According to PBEsol on HSE06 geometries, a complex of strontium incorporated on the lanthanum sublattice and yttrium incorporated on the lanthanum sublattice in A-type La2O3 (charge 0, spin 1/2, about C1 symmetry, nucleus: La with 7 O at 2.32 to 2.85 Å, 2.85 Å from the atom with the most spin) (remark: a lower, rearranged state exists; the isotropic part lacks core polarization) has an isotropic ¹³⁹La hyperfine coupling a of -5.74 MHz and an axial ¹³⁹La hyperfine coupling b (A∥ = a + 2b) of 11.3 MHz.